DFT results

| Formula | Space group | Theory | Result |
|---|---|---|---|
| Na$_2$CaUSe$_4$ | P2/m | r2SCAN+rVV10 | electron mass (along a) 1.9 m_e; electron mass (along b) 2.1 m_e |
| CsPbNpCl6 | Imma | r2SCAN+U | electrons per atom (filled shells, Np 5f) 4.2; band centre from the valence band top (filled shells, Np 5f) -0.32 eV; electrons per atom (filled shells, Cl 3p) 5.5; band centre from the valence band top (filled shells, Cl 3p) -3.05 eV |